DFT results

Boltzmann equation in r²SCAN predicts that MgGeTeO6 (P42nm) (temperature: 300, grain: 20) has a lattice thermal conductivity (κ_xx + κ_yy + κ_zz)/3 at 300 K (r2SCAN, BTE) of 23.53 W/m·K, a minimum over directions of the lattice thermal conductivity κ_l at 300 K from r2SCAN Boltzmann transport of 22.21 W/m·K, a r2SCAN Boltzmann-transport lattice thermal conductivity anisotropy (highest/lowest direction) at 300 K of 1.18, a mean phonon Γ/ω at 300 K (r2SCAN BTE) of 0.81 %, a wave-like tunneling fraction of the lattice thermal conductivity at 300 K from the Boltzmann transport equation with r2SCAN of 1.52 % and an isotropically averaged lattice contribution to the thermal conductivity for a crystallite size of 20 nm at 300 K (DFT, r2SCAN) of 6.4 W/m·K.

Boltzmann equation in r²SCAN gives Ag2MgSnSe4 (Pc) (temperature: 300) a lattice thermal conductivity (κ_xx + κ_yy + κ_zz)/3 at 300 K (r2SCAN, BTE) of 0.51 W/m·K, a minimum over directions of the lattice thermal conductivity κ_l at 300 K from r2SCAN Boltzmann transport of 0.45 W/m·K, a r2SCAN Boltzmann-transport lattice thermal conductivity anisotropy (highest/lowest direction) at 300 K of 1.26, a mean phonon Γ/ω at 300 K (r2SCAN BTE) of 6.82 % and a wave-like tunneling fraction of the lattice thermal conductivity at 300 K from the Boltzmann transport equation with r2SCAN of 24.00 %.

Boltzmann equation in r²SCAN+rVV10 gives KBeAlAsP (Imm2) (temperature: 300) a lattice thermal conductivity (κ_xx + κ_yy + κ_zz)/3 at 300 K (r2SCAN, BTE) of 4.48 W/m·K, a smallest principal value of the lattice thermal conductivity tensor at 300 K from r²SCAN with van der Waals interactions of 1.66 W/m·K, a r2SCAN+rVV10 anisotropy ratio (max/min) of the lattice thermal conductivity at 300 K of 3.8, an average frequency-normalised phonon broadening at 300 K from r2SCAN including dispersion interactions of 2.4 % and a wave-like tunneling fraction of the lattice thermal conductivity at 300 K from the Boltzmann transport equation with r2SCAN of 2.76 %.

Boltzmann equation in r²SCAN predicts that AlIrO3 (P63/mmc) (temperature: 300) has a lattice thermal conductivity (κ_xx + κ_yy + κ_zz)/3 at 300 K (r2SCAN, BTE) of 116.61 W/m·K, a lattice thermal conductivity along the least conductive direction at 300 K (r2SCAN) of 39.0 W/m·K, a r2SCAN Boltzmann-transport lattice thermal conductivity anisotropy (highest/lowest direction) at 300 K of 3.99, a mean phonon Γ/ω at 300 K (r2SCAN BTE) of 0.29 % and a wave-like tunneling fraction of the lattice thermal conductivity at 300 K from the Boltzmann transport equation with r2SCAN of 0.18 %.

Boltzmann equation in r²SCAN gives Na2AuP (Cmcm) (temperature: 300) a lattice thermal conductivity (κ_xx + κ_yy + κ_zz)/3 at 300 K (r2SCAN, BTE) of 1.37 W/m·K, a minimum over directions of the lattice thermal conductivity κ_l at 300 K from r2SCAN Boltzmann transport of 1.23 W/m·K, a r2SCAN Boltzmann-transport lattice thermal conductivity anisotropy (highest/lowest direction) at 300 K of 1.19, a mean phonon Γ/ω at 300 K (r2SCAN BTE) of 5.47 % and a wave-like tunneling fraction of the lattice thermal conductivity at 300 K from the Boltzmann transport equation with r2SCAN of 13.06 %.

Boltzmann equation in r²SCAN+rVV10 gives Ag2ZnSnS4 (I-4) (temperature: 300) a lattice thermal conductivity (κ_xx + κ_yy + κ_zz)/3 at 300 K (r2SCAN, BTE) of 0.70 W/m·K, a minimum over directions of the lattice thermal conductivity κ_l at 300 K from r2SCAN Boltzmann transport of 0.65 W/m·K, a r2SCAN Boltzmann-transport lattice thermal conductivity anisotropy (highest/lowest direction) at 300 K of 1.11, an average frequency-normalised phonon broadening at 300 K from r2SCAN including dispersion interactions of 3.6 % and a wave-like tunneling fraction of the lattice thermal conductivity at 300 K from the Boltzmann transport equation with r2SCAN of 15.82 %.

Boltzmann equation in r²SCAN+rVV10 gives Pd3P4S2 (P21/c) (temperature: 300) a lattice thermal conductivity (κ_xx + κ_yy + κ_zz)/3 at 300 K (r2SCAN, BTE) of 23.53 W/m·K, an average frequency-normalised phonon broadening at 300 K from r2SCAN including dispersion interactions of 0.5 % and a wave-like tunneling fraction of the lattice thermal conductivity at 300 K from the Boltzmann transport equation with r2SCAN of 0.48 %.

Boltzmann equation in r²SCAN predicts that Zn2BiSb3 (P41) (temperature: 300) has a lattice thermal conductivity (κ_xx + κ_yy + κ_zz)/3 at 300 K (r2SCAN, BTE) of 4.38 W/m·K, a minimum over directions of the lattice thermal conductivity κ_l at 300 K from r2SCAN Boltzmann transport of 3.63 W/m·K, a r2SCAN Boltzmann-transport lattice thermal conductivity anisotropy (highest/lowest direction) at 300 K of 1.31, a mean phonon Γ/ω at 300 K (r2SCAN BTE) of 1.13 % and a wave-like tunneling fraction of the lattice thermal conductivity at 300 K from the Boltzmann transport equation with r2SCAN of 1.63 %.

Boltzmann equation in r²SCAN+rVV10 predicts that Hg2BeTe3 (Cc) (temperature: 300) has a lattice thermal conductivity (κ_xx + κ_yy + κ_zz)/3 at 300 K (r2SCAN, BTE) of 0.67 W/m·K, a minimum over directions of the lattice thermal conductivity κ_l at 300 K from r2SCAN Boltzmann transport of 0.56 W/m·K, a r2SCAN Boltzmann-transport lattice thermal conductivity anisotropy (highest/lowest direction) at 300 K of 1.44, a mean phonon Γ/ω at 300 K (r2SCAN BTE) of 5.10 % and a wave-like tunneling fraction of the lattice thermal conductivity at 300 K from the Boltzmann transport equation with r2SCAN of 14.78 %.

Boltzmann equation in r²SCAN predicts that RbMoBr4 (P21/c) (temperature: 300) (remark: without scattering by spins) has a lattice thermal conductivity (κ_xx + κ_yy + κ_zz)/3 at 300 K (r2SCAN, BTE) of 0.26 W/m·K, a minimum over directions of the lattice thermal conductivity κ_l at 300 K from r2SCAN Boltzmann transport of 0.15 W/m·K and a r2SCAN Boltzmann-transport lattice thermal conductivity anisotropy (highest/lowest direction) at 300 K of 2.33.

Boltzmann equation in r²SCAN gives CuHg2AlTe4 (I-42m) (temperature: 300) a lattice thermal conductivity (κ_xx + κ_yy + κ_zz)/3 at 300 K (r2SCAN, BTE) of 1.53 W/m·K, a minimum over directions of the lattice thermal conductivity κ_l at 300 K from r2SCAN Boltzmann transport of 1.06 W/m·K, a r2SCAN Boltzmann-transport lattice thermal conductivity anisotropy (highest/lowest direction) at 300 K of 1.68, a mean phonon Γ/ω at 300 K (r2SCAN BTE) of 4.00 % and a wave-like tunneling fraction of the lattice thermal conductivity at 300 K from the Boltzmann transport equation with r2SCAN of 5.38 %.

Boltzmann equation in r²SCAN+rVV10 predicts that Sn6As7P (C2) (temperature: 300) has a lattice thermal conductivity (κ_xx + κ_yy + κ_zz)/3 at 300 K (r2SCAN, BTE) of 6.98 W/m·K, a minimum over directions of the lattice thermal conductivity κ_l at 300 K from r2SCAN Boltzmann transport of 6.60 W/m·K, a r2SCAN Boltzmann-transport lattice thermal conductivity anisotropy (highest/lowest direction) at 300 K of 1.15, a mean phonon Γ/ω at 300 K (r2SCAN BTE) of 0.50 % and a wave-like tunneling fraction of the lattice thermal conductivity at 300 K from the Boltzmann transport equation with r2SCAN of 2.00 %.

Boltzmann equation in r²SCAN predicts that BeCO3 (P4122) (temperature: 300, grain: 20) has a lattice thermal conductivity (κ_xx + κ_yy + κ_zz)/3 at 300 K (r2SCAN, BTE) of 4.61 W/m·K, a minimum over directions of the lattice thermal conductivity κ_l at 300 K from r2SCAN Boltzmann transport of 2.69 W/m·K, a r2SCAN Boltzmann-transport lattice thermal conductivity anisotropy (highest/lowest direction) at 300 K of 2.08, a mean phonon Γ/ω at 300 K (r2SCAN BTE) of 3.51 %, a wave-like tunneling fraction of the lattice thermal conductivity at 300 K from the Boltzmann transport equation with r2SCAN of 10.03 % and an isotropically averaged lattice contribution to the thermal conductivity for a crystallite size of 20 nm at 300 K (DFT, r2SCAN) of 3 W/m·K.

Boltzmann equation in r²SCAN gives Sr3Mg3Pt5TiO18 (P312) (temperature: 300) a lattice thermal conductivity (κ_xx + κ_yy + κ_zz)/3 at 300 K (r2SCAN, BTE) of 7.23 W/m·K, a lattice thermal conductivity along the least conductive direction at 300 K (r2SCAN) of 1.81 W/m·K, a lattice thermal conductivity anisotropy κ_max/κ_min at 300 K (r2SCAN) of 5.5 and a mean relative phonon linewidth at 300 K (r2SCAN) of 1.3 %.

Boltzmann equation in r²SCAN gives Th3P4 (I-43d) (temperature: 300) a lattice thermal conductivity (κ_xx + κ_yy + κ_zz)/3 at 300 K (r2SCAN, BTE) of 4.46 W/m·K, a minimum over directions of the lattice thermal conductivity κ_l at 300 K from r2SCAN Boltzmann transport of 4.46 W/m·K, a r2SCAN Boltzmann-transport lattice thermal conductivity anisotropy (highest/lowest direction) at 300 K of 1.00, a mean phonon Γ/ω at 300 K (r2SCAN BTE) of 1.10 % and a wave-like tunneling fraction of the lattice thermal conductivity at 300 K from the Boltzmann transport equation with r2SCAN of 3.85 %.

In the lab, TiO2 (rutile, P42/mnm) shows a thermal conductivity of 6.7 W/(m K). Boltzmann equation in r²SCAN predicts that TiO2-B (temperature: 300) has a lattice thermal conductivity (κ_xx + κ_yy + κ_zz)/3 at 300 K (r2SCAN, BTE) of 8.59 W/m·K, a lattice thermal conductivity along the least conductive direction at 300 K (r2SCAN) of 7.25 W/m·K, a lattice thermal conductivity anisotropy κ_max/κ_min at 300 K (r2SCAN) of 1.5, a mean relative phonon linewidth at 300 K (r2SCAN) of 2.9 % and a wave-like tunneling fraction of the lattice thermal conductivity at 300 K from the Boltzmann transport equation with r2SCAN of 8.32 %.